Computed values

Ta4N5 (space group I4/m, tetragonal), substitutional In impurity at the N site, most stable of the symmetry-inequivalent sites
functional: RPBE on r2SCAN geometries
remark: not checked against measurements
In impurity formation energy, referenced to bulk In and N2: 5.83 eV

additional gold atom in the amorphous HfSiO4 matrix, charge state +2, E_F at midgap, averaged over the lowest-energy site of each cell
functional: HSE06 on r2SCAN geometries
remark: not checked against measurements; a learned potential made the glass
solution energy relative to a free Au atom: 0.45 eV

WC (space group P-6m2), Br trapped at a vacancy of W, Br next to 6 C and 2 W, including the vacancy's formation, Br taken from HBr with release of H2, removed W referred to the pure element
functional: RPBE on rescaled r2SCAN geometries
remark: not checked against measurements
E_sol (no ZPE): 9.80 eV
energy of solution corrected for zero-point vibrations using r2SCAN frequencies: 9.80 eV

added Sc atom in organosilicate glass (SiCOH), methyl-to-silicon ratio 2:3, for q = 0, averaged over cells with only the lowest-energy site of each counted
functional: PBEsol on r2SCAN geometries
remark: not checked against measurements; the glass is a bond-switching model
solution energy referenced to bulk Sc: 1.20 eV
solution energy relative to a free Sc atom: -3.34 eV

Ni2Si (space group Pnma, orthorhombic), Cl interstitial, energetically preferred site, Cl with 4 Ni and 2 Si neighbors, referenced to Cl2 gas
functional: PBEsol on rescaled r2SCAN geometries
remark: not checked against measurements; the small cell strains the interstitial, raising its energy
E_sol (no ZPE): 5.69 eV
energy of solution corrected for zero-point vibrations using r2SCAN frequencies: 5.72 eV

Al3O3N (amorphous), one triplet O2 molecule, site of lowest insertion energy in one supercell, nearest atom of the unperturbed glass 2.18 Å from its center, tightest contact O–Al 2.16 Å
functional: r2SCAN on r2SCAN+rVV10 geometries
remark: not checked against measurements; a learned potential made the glass; the search can miss sites where the gas takes an electron or reacts; the gas is partly an ion, which semilocal DFT favours; another electronic state may be lower
energy of solution from the gas phase (negative if energetically favourable): 1.42 eV

TiSi2 (space group Cmcm), Nb on Si's site, the lowest of the inequivalent sites
functional: optB86b-vdW on r2SCAN geometries
remark: not checked against measurements
dissolution energy of Nb with elemental bulk Nb and Si as reference states: 1.03 eV

additional yttrium atom in the amorphous TiB2 matrix, starting positions at the largest voids, after relaxation, mean over sites
functional: DFT-r2SCAN
remark: not checked against measurements; a learned potential made the glass; the glass settled further at some sites
solution energy referenced to bulk Y: -1.32 eV

additional platinum atom in the amorphous W2C matrix, starting positions at the largest voids, after relaxation, mean over sites
functional: DFT-r2SCAN
remark: not checked against measurements; a learned potential made the glass; an estimate, as the glass settled further at some sites
solution energy referenced to bulk Pt: 0.47 eV

Ta4N3 (space group I4/mmm, tetragonal), F interstitial, preferred site, F chemical potential from F2(g)
functional: RPBE on rescaled r2SCAN geometries
remark: not checked against measurements
E_sol (no ZPE): 0.52 eV
energy of solution corrected for zero-point vibrations using r2SCAN frequencies: 0.55 eV

an extra Ag atom in amorphous Ta39Al14N47, relaxed from the largest voids, mean over sites
functional: DFT-r2SCAN
remark: not checked against measurements; a learned potential made the glass
solution energy referenced to bulk Ag: 2.45 eV

Nb2N (space group P-31m, trigonal), substitutional vanadium impurity at the Nb site
functional: PBEsol on r2SCAN geometries
remark: not checked against measurements
dissolution energy of V with elemental bulk V and Nb as reference states: 0.31 eV

NbB2 (space group P6/mmm, hexagonal), substitutional Si impurity at the Nb site
functional: optB86b-vdW on r2SCAN geometries
remark: not checked against measurements
dissolution energy of Si with elemental bulk Si and Nb as reference states: 4.71 eV

WN (space group Pm-3m, cubic), substitutional Pt impurity at the W site, element-rich limits at μ_i = μ_i(pure element) or where a vacancy formation energy reaches zero, other compounds neglected
functional: DFT-r2SCAN
remark: not checked against measurements
dissolution energy of Pt from bulk Pt (W-rich): 3.24 eV
dissolution energy of Pt from bulk Pt (N-rich): 2.28 eV

an extra K atom in amorphous Ta3N5, charge +1, Fermi level at mid-gap, mean over cells' lowest sites
functional: HSE06 on r2SCAN geometries
remark: not checked against measurements; a learned potential made the glass; the glass settled further in some cells
solution energy relative to a free K atom: -2.91 eV

NbN (space group P-6m2), interstitial Ni
functional: DFT-r2SCAN
remark: not checked against measurements
solution energy of Ni relative to bulk Ni: 5.89 eV

HfN (space group Fm-3m), Be on Hf's site
functional: PBEsol on r2SCAN geometries
remark: not checked against measurements
dissolution energy of Be with elemental bulk Be and Hf as reference states: 2.69 eV

Ta2N (space group P-31m, trigonal), substitutional Sb impurity at the Ta site
functional: PBEsol on r2SCAN geometries
remark: not checked against measurements
dissolution energy of Sb with elemental bulk Sb and Ta as reference states: 4.28 eV

TaB2 (space group P6/mmm), O trapped at a vacancy of Ta, O next to 2 B, including the vacancy's formation, O taken from H2O with release of H2, removed Ta referred to the pure element
functional: r2SCAN+rVV10 on rescaled r2SCAN geometries
remark: not checked against measurements; the real crystal is probably full of vacancies, unlike this ideal one
E_sol (no ZPE): 3.16 eV
energy of solution corrected for zero-point vibrations using r2SCAN frequencies: 2.97 eV

TaN (space group P-62m, hexagonal), substitutional Ge impurity at the N site, element-rich limits at μ_i = μ_i(pure element) or where a vacancy formation energy reaches zero, other compounds neglected
functional: optB86b-vdW on r2SCAN geometries
remark: not checked against measurements; may not be converged with the cell's size
dissolution energy of Ge from bulk Ge (Ta-rich): 4.47 eV
dissolution energy of Ge from bulk Ge (N-rich): 7.15 eV

RhSi (space group Pnma, orthorhombic), bound P–vacancy pair, with the vacancy on the Si site,, 6 Rh and 2 Si around P, counting Si vacancy formation relative to pure Si, P supplied by PH3 with loss of H2
functional: PBEsol on rescaled r2SCAN geometries
remark: not checked against measurements
E_sol (no ZPE): 0.18 eV
energy of solution corrected for zero-point vibrations using r2SCAN frequencies: 0.00 eV

MoN (space group Pnma, orthorhombic), bound O–vacancy pair, with the vacancy on the N site,, O neighboring 6 Mo and 3 N, vacancy creation included, reference states: O2(g) for added O, elemental nitrogen for removed N
functional: PBEsol on rescaled r2SCAN geometries
remark: not checked against measurements; the defect's cell may have distorted, which slightly raises its energy
E_sol (no ZPE): -0.60 eV
energy of solution corrected for zero-point vibrations using r2SCAN frequencies: -0.58 eV

additional germanium atom in the amorphous Ti42Si8N50 matrix, starting positions at the largest voids, after relaxation, mean over sites
functional: PBEsol on r2SCAN geometries
remark: not checked against measurements; a learned potential made the glass; an estimate, as the glass settled further at some sites; the glass settled further at some sites
solution energy referenced to bulk Ge: 0.52 eV

MoP (space group P-6m2, hexagonal), substitutional Ge impurity at the P site
functional: RPBE on r2SCAN geometries
remark: not checked against measurements
dissolution energy of Ge with elemental bulk Ge and P as reference states: 1.23 eV

Nb4N3 (space group I4/mmm), O trapped at a vacancy of Nb, the lowest of the inequivalent Nb sites, O next to 5 Nb, host N displaced off the lattice sites, including the vacancy's formation, O taken from H2O with release of H2, removed Nb referred to the pure element
functional: RPBE on rescaled r2SCAN geometries
remark: not checked against measurements
E_sol (no ZPE): 0.34 eV
energy of solution corrected for zero-point vibrations using r2SCAN frequencies: 0.12 eV

VSi2 (space group P6222, hexagonal), O interstitial, ground-state site, O source: H2O, by-product: H2
functional: PBEsol on rescaled r2SCAN geometries
remark: not checked against measurements
E_sol (no ZPE): 2.75 eV
energy of solution corrected for zero-point vibrations using r2SCAN frequencies: 2.56 eV

ScAl (space group Pm-3m, cubic), substitutional Sb impurity at the Al site
functional: RPBE on r2SCAN geometries
remark: not checked against measurements
dissolution energy of Sb with elemental bulk Sb and Al as reference states: 0.31 eV

Mo3Al (space group Pm-3n), La on Mo's site
functional: optB86b-vdW on r2SCAN geometries
remark: not checked against measurements
dissolution energy of La with elemental bulk La and Mo as reference states: 3.68 eV

TiSi (space group Pnma), Zn on Ti's site, rich limits set by the pure elements or spontaneous vacancies, ignoring other compounds
functional: PBEsol on r2SCAN geometries
remark: not checked against measurements
dissolution energy of Zn from bulk Zn (Ti-rich): 3.22 eV
dissolution energy of Zn from bulk Zn (Si-rich): 1.51 eV

Ti5Si3 (space group P63/mcm), Y on Ti's site, the lowest of the inequivalent sites, rich limits set by the pure elements or spontaneous vacancies, ignoring other compounds
functional: DFT-r2SCAN
remark: not checked against measurements
dissolution energy of Y from bulk Y (Ti-rich): 0.92 eV
dissolution energy of Y from bulk Y (Si-rich): -0.39 eV

ZrC (space group Fm-3m, cubic), substitutional Pd impurity at the C site, element-rich limits at μ_i = μ_i(pure element) or where a vacancy formation energy reaches zero, other compounds neglected
functional: PBEsol on r2SCAN geometries
remark: not checked against measurements
dissolution energy of Pd from bulk Pd (Zr-rich): 2.50 eV
dissolution energy of Pd from bulk Pd (C-rich): 3.46 eV

Ti3SiC2 (space group P63/mmc), Na on Si's site
functional: optB86b-vdW on r2SCAN geometries
remark: not checked against measurements
dissolution energy of Na with elemental bulk Na and Si as reference states: 2.92 eV